DFT results

Formula	Space group	Case	Method	Remark	C$_Q$(⁴⁷Ti) [MHz]
anatase titanium dioxide	I4$_1$/amd, tetragonal	Cu dopant on a Ti site, charge 0, spin 3/2, about C2v symmetry, nucleus: Ti with 6 O at 1.81 to 2.10 Å, 3.15 Å from the atom with the most spin, mean of 2 alike	r²SCAN on HSE06 geometries	not checked against measurements; a lower, rearranged state exists	17.6